Simulation summary

Crystal  Symmetry  Theory  Net moment [μB per atom]
AgBrF4  I4/mcm, no. 140  r²SCAN  0.0